Calculated properties

crystal & space group & system & functional & remark & result \\
\hline
MoSi₂ & I4/mmm & Li impurity, rich conditions defined by equilibrium with the elemental solids or by vacancy formation energies falling to zero, other intermetallic or compound phases disregarded & PBEsol on r²SCAN geometries & the same calculation in r2SCAN missed its lab check; may not be converged with the cell's size; this route is in doubt & Mo-rich equilibrium activation enthalpy of diffusion via V_Si, with its most stable site as the zero of energy 2.72 eV; equilibrium activation energy Q for diffusion via Si vacancies in the Si-rich limit, measured from its lowest-energy site 3.86 eV \\
CoSi₂ & Fm3̄m & Pt impurity, rich conditions defined by equilibrium with the elemental solids or by vacancy formation energies falling to zero, other intermetallic or compound phases disregarded & optB86b-vdW on r²SCAN geometries & the same calculation in r2SCAN missed its lab check; this route is in doubt & Co-rich equilibrium activation enthalpy of diffusion via V_Si, with its most stable site as the zero of energy 3.11 eV; equilibrium activation energy Q for diffusion via Si vacancies in the Si-rich limit, measured from its lowest-energy site 5.30 eV \\
NiSi & Pnma & Zn impurity, rich conditions defined by equilibrium with the elemental solids or by vacancy formation energies falling to zero, other intermetallic or compound phases disregarded & r2SCAN & this method missed its lab check & Ni-rich equilibrium activation enthalpy of diffusion via V_Si, with its most stable site as the zero of energy 2.17 eV; equilibrium activation energy Q for diffusion via Si vacancies in the Si-rich limit, measured from its lowest-energy site 3.12 eV \\
TiSi2 & Fddd & dissolved La, rich limits set by the pure elements or spontaneous vacancies, ignoring other compounds & r2SCAN & this method missed its lab check; may not be converged with the cell's size; this route is in doubt & Ti-rich equilibrium activation enthalpy of diffusion via V_Si, with its most stable site as the zero of energy 1.88 eV; equilibrium activation energy Q for diffusion via Si vacancies in the Si-rich limit, measured from its lowest-energy site 2.83 eV \\
WSi₂ & I4/mmm & In impurity, rich conditions defined by equilibrium with the elemental solids or by vacancy formation energies falling to zero, other intermetallic or compound phases disregarded & PBEsol on r²SCAN geometries & the same calculation in r2SCAN missed its lab check; may not be converged with the cell's size; this route is in doubt & W-rich equilibrium activation enthalpy of diffusion via V_Si, with its most stable site as the zero of energy 2.30 eV; equilibrium activation energy Q for diffusion via Si vacancies in the Si-rich limit, measured from its lowest-energy site 2.97 eV \\
TaSi₂ & P6₂22 & Au impurity, rich conditions defined by equilibrium with the elemental solids or by vacancy formation energies falling to zero, other intermetallic or compound phases disregarded & optB86b-vdW on r²SCAN geometries & the same calculation in r2SCAN missed its lab check & Ta-rich equilibrium activation enthalpy of diffusion via V_Si, with its most stable site as the zero of energy 2.10 eV; equilibrium activation energy Q for diffusion via Si vacancies in the Si-rich limit, measured from its lowest-energy site 2.78 eV \\